First-principles data

With transition-state theory on rev-vdW-DF2//r2SCAN+rVV10, we obtain for the reaction OH* + AcOH → OAc* + H2O (AcOH = acetic acid) on Cu₂O(100) with 5.6 bridging OH/nm² (model of native copper oxide) (10 Pa gas pressure, 1.43 nm² cell) (remark: this method missed its lab check on sticking probabilities) a log₁₀ of the net reaction rate per surface site (s⁻¹) at 150 °C, side reactions ignored of 2.8, a log₁₀ of the net reaction rate per surface site (s⁻¹) at 250 °C, side reactions ignored of 2.2, a log₁₀ of the net reaction rate per surface site (s⁻¹) at 350 °C, side reactions ignored of 1.7 and a log₁₀ of the net reaction rate per surface site (s⁻¹) at 450 °C, side reactions ignored of 1.5.

With transition-state theory on optB88-vdW//r2SCAN+rVV10, we obtain for the reaction O-H* + HfCp(NMe2)3 → O-Hf(C5H5)(NMe2)2* + HNMe2 (HfCp(NMe2)3 = (cyclopentadienyl)tris(dimethylamido)hafnium) at a full inhibitor layer of aniline (bound by aniline + OH* → C6H6N* + H2O; 4.2 per nm²) on amorphous HfO₂ with 6.7 OH per 100 Å² of surface (10 Pa gas pressure, 1.19 nm² cell) (remark: not checked against measurements; a spectator ligand has slipped on or left its metal; a surface atom is drawn up, over an unknown barrier; an unconfirmed saddle; one patch of a glass that a learned potential made; with estimated vibrations) a log₁₀ of the net reaction rate per surface site (s⁻¹) at 150 °C, side reactions ignored of -21.7, a log₁₀ of the net reaction rate per surface site (s⁻¹) at 250 °C, side reactions ignored of -18.9 and a log₁₀ of the net reaction rate per surface site (s⁻¹) at 350 °C, side reactions ignored of -17.0.

With transition-state theory on rev-vdW-DF2//r2SCAN+rVV10, we obtain for the reaction N-H* + SiMe2(nBu)(NMe2) → N-SiMe2(nBu)* + HNMe2 (SiMe2(nBu)(NMe2) = butyl(dimethylamino)dimethylsilane) on amorphous Si3N4 with 4.3 NH2 and 4.3 NH per nm² (2.33 nm² cell, gas at 10 Pa) (remark: this method missed its lab check on sticking probabilities; its edge-sharing tetrahedra may be unusually reactive; one patch of a glass that a learned potential made; the slab has a lower form) a log₁₀ of the net reaction rate per surface site (s⁻¹) at 150 °C, side reactions ignored of -11.5, a log₁₀ of the net reaction rate per surface site (s⁻¹) at 250 °C, side reactions ignored of -10.0, a log₁₀ of the net reaction rate per surface site (s⁻¹) at 350 °C, side reactions ignored of -9.0 and a log₁₀ of the net reaction rate per surface site (s⁻¹) at 450 °C, side reactions ignored of -8.3.

Calculations on the reaction [C5H6O2]H* + HfCl4 → [C5H6O2]HfCl3* + HCl at a full inhibitor layer of acetylacetone (enol) (bound by Hacac → C5H7O2* + ½ H2; 2.4 per nm²) on clean Pt(111) (10 Pa gas pressure, 1.67 nm² cell) with transition-state theory on rev-vdW-DF2//r2SCAN+rVV10 (remark: not checked against measurements; with estimated vibrations) yield a log₁₀ of the net reaction rate per surface site (s⁻¹) at 150 °C, side reactions ignored of 1.3, a log₁₀ of the net reaction rate per surface site (s⁻¹) at 250 °C, side reactions ignored of 1.0 and a log₁₀ of the net reaction rate per surface site (s⁻¹) at 350 °C, side reactions ignored of 0.8.

Calculations on the reaction [CH3O]* + Ru(dmbd)(CO)3 → [CH3O]Ru(dmbd)(CO)2* + CO (Ru(dmbd)(CO)3 = tricarbonyl(2,3-dimethylbutadiene)ruthenium) at a full inhibitor layer of trimethoxy(propyl)silane (bound by Si(nPr)(OMe)3 → SiC5H13O2* + CH3O*; 1.7 per nm²) on bare TiN(100) (1.78 nm² cell, gas at 10 Pa) with transition-state theory on optB88-vdW//r2SCAN+rVV10 (remark: not checked against measurements; its electronic state is in doubt; with estimated vibrations) yield a log₁₀ of the net reaction rate per surface site (s⁻¹) at 150 °C, side reactions ignored of -23.3, a log₁₀ of the net reaction rate per surface site (s⁻¹) at 250 °C, side reactions ignored of -19.4 and a log₁₀ of the net reaction rate per surface site (s⁻¹) at 350 °C, side reactions ignored of -16.7.

With transition-state theory on HSE06-D3(BJ)//r2SCAN+rVV10, we obtain for the reaction [C2H3O2]* + HfCp(OMe)3 → OMe* + [C2H3O2]Hf(C5H5)(OMe)2 (HfCp(OMe)3 = (cyclopentadienyl)trimethoxohafnium) at a full inhibitor layer of acetic acid (bound by AcOH + OH* → C2H3O2* + H2O; 3.4 per nm²), less one molecule per cell, on amorphous SiO2 with 4.1 OH per nm² (1.45 nm² cell, gas at 10 Pa) (remark: not checked against measurements; one patch of a glass that a learned potential made; the slab has a lower form; with estimated vibrations) a log₁₀ of the net reaction rate per surface site (s⁻¹) at 150 °C, side reactions ignored of -6.2, a log₁₀ of the net reaction rate per surface site (s⁻¹) at 250 °C, side reactions ignored of -5.9 and a log₁₀ of the net reaction rate per surface site (s⁻¹) at 350 °C, side reactions ignored of -5.8.

With transition-state theory on rev-vdW-DF2//r2SCAN+rVV10, we obtain for the reaction Ru(EtCp)2 → C14H17Ru* + H* (by C-H scission; Ru(EtCp)2 = bis(ethylcyclopentadienyl)ruthenium) on clean W(110) (10 Pa gas pressure, 1.13 nm² cell) (remark: this method missed its lab check on sticking probabilities; crowded by its periodic images; the adsorbed molecule has a nearly broken bond) a log₁₀ of the net reaction rate per surface site (s⁻¹) at 150 °C, side reactions ignored of 4.2, a log₁₀ of the net reaction rate per surface site (s⁻¹) at 250 °C, side reactions ignored of 4.1, a log₁₀ of the net reaction rate per surface site (s⁻¹) at 350 °C, side reactions ignored of 4.1 and a log₁₀ of the net reaction rate per surface site (s⁻¹) at 450 °C, side reactions ignored of 4.1.

Calculations on the reaction O-H* + MoO2Cl2 → O-MoO2Cl* + HCl at a full inhibitor layer of butanethiol (bound by BuSH + OH* → C4H9S* + H2O; 3.1 per nm²) on amorphous Ta₂O₅ with 4.7 OH per 100 Å² of surface (10 Pa gas pressure, 1.27 nm² cell) with transition-state theory on HSE06-D3(BJ)//r2SCAN+rVV10 (remark: not checked against measurements; one patch of a glass that a learned potential made; the slab has a lower form; with estimated vibrations) yield a log₁₀ of the net reaction rate per surface site (s⁻¹) at 250 °C, side reactions ignored of -0.6, a log₁₀ of the net reaction rate per surface site (s⁻¹) at 400 °C, side reactions ignored of -0.9 and a log₁₀ of the net reaction rate per surface site (s⁻¹) at 550 °C, side reactions ignored of -1.0.

Calculations on the reaction Mo(PhEt)2 → C16H19Mo* + H* (by C-H scission; Mo(PhEt)2 = bis(ethylbenzene)molybdenum) at a full inhibitor layer of acetic acid (bound by AcOH → C2H3O* + O* + ½ H2; 3.9 per nm²) on clean Mo(110) (10 Pa gas pressure, 1.54 nm² cell) with transition-state theory on rev-vdW-DF2//r2SCAN+rVV10 (remark: not checked against measurements; assumes that the H is carried off; its electronic state is in doubt; with estimated vibrations) yield a log₁₀ of the net reaction rate per surface site (s⁻¹) at 150 °C, side reactions ignored of -19.7, a log₁₀ of the net reaction rate per surface site (s⁻¹) at 250 °C, side reactions ignored of -16.4 and a log₁₀ of the net reaction rate per surface site (s⁻¹) at 350 °C, side reactions ignored of -14.0.

Calculations on the reaction Hf(NMe2)4 → C8H23HfN4* + H* (by C-H scission; Hf(NMe2)4 = tetrakis(dimethylamido)hafnium) at a full inhibitor layer of benzotriazole (bound by benzotriazole → C6H5N3*; 1.9 per nm²), less one molecule per cell, on clean Ru(0001) (10 Pa gas pressure, 1.57 nm² cell) with transition-state theory on rev-vdW-DF2//r2SCAN+rVV10 (remark: not checked against measurements; with estimated vibrations) yield a log₁₀ of the net reaction rate per surface site (s⁻¹) at 150 °C, side reactions ignored of 4.1, a log₁₀ of the net reaction rate per surface site (s⁻¹) at 250 °C, side reactions ignored of 4.1 and a log₁₀ of the net reaction rate per surface site (s⁻¹) at 350 °C, side reactions ignored of 4.0.

With transition-state theory on HSE06-D3(BJ)//r2SCAN+rVV10, we obtain for the reaction MoCl5 → MoCl5* (between the inhibitors) at a full inhibitor layer of aniline (bound by aniline + OH* → C6H6N* + H2O; 3.6 per nm²) on model of the native oxide film on cobalt, wurtzite CoO(0001) with bridging OH at a surface density of 5.7 nm⁻² (10 Pa gas pressure, 1.40 nm² cell) (remark: not checked against measurements; from a constrained structure, not a true saddle; its electronic state is in doubt; the adsorbed precursor is ionized, so this holds only at about one per cell; the product can fall back, so it assumes a further step that takes 1 s; the top may be a constrained point on the way into the layer; with estimated vibrations) a log₁₀ of the net reaction rate per surface site (s⁻¹) at 250 °C, side reactions ignored of 4.1, a log₁₀ of the net reaction rate per surface site (s⁻¹) at 400 °C, side reactions ignored of 4.1 and a log₁₀ of the net reaction rate per surface site (s⁻¹) at 550 °C, side reactions ignored of 3.1.

Calculations on the reaction Hf(OtBu)4 → Hf(OtBu)3* + OtBu* (Hf(OtBu)4 = tetrakis(tert-butoxo)hafnium) on amorphous TiO₂ with 4.1 OH per 100 Å² of surface (10 Pa gas pressure, 1.46 nm² cell) with transition-state theory on ωB97M-V//r2SCAN+rVV10 (remark: r2SCAN+rVV10 missed its lab check on sticking probabilities; crowded by its periodic images; one patch of a glass that a learned potential made; the product can fall back, so it assumes a further step that takes 1 s; the product is barely a minimum) yield a log₁₀ of the net reaction rate per surface site (s⁻¹) at 150 °C, side reactions ignored of -4.3, a log₁₀ of the net reaction rate per surface site (s⁻¹) at 250 °C, side reactions ignored of -3.3, a log₁₀ of the net reaction rate per surface site (s⁻¹) at 350 °C, side reactions ignored of -2.6 and a log₁₀ of the net reaction rate per surface site (s⁻¹) at 450 °C, side reactions ignored of -3.0.